Calculated properties

[RPBE] Se diffusion along the Σ5(210)[001] STGB in fcc Ag (remark: the same calculation in r2SCAN missed its lab check; may depend on the cell's width): energy of the pair of substitutional Se and a vacancy on Ag sites above the most stable state of Se there = 0.04 eV